Calculations on TlBiMgBr6 (P-31c) with r2SCAN+rVV10 yield a principal component of the electric field gradient at the magnesium site of -0.10 ×10²¹ V/m², a ηQ(Mg) of 0.00, a Mg NQCC (absolute value) of 0.479 MHz, a highest-frequency Mg NQR line of 0.144 MHz, a principal component of the electric field gradient at the bromine site of -17.8 ×10²¹ V/m² and a ηQ(Br) of 0.93.
Calculations on Y3W2N6 (I4/mmm) with DFT (r2SCAN) yield a hyperbolic window width of 0.00 eV and an average interband dielectric loss factor ε″ over the 800–2500 nm band of 15.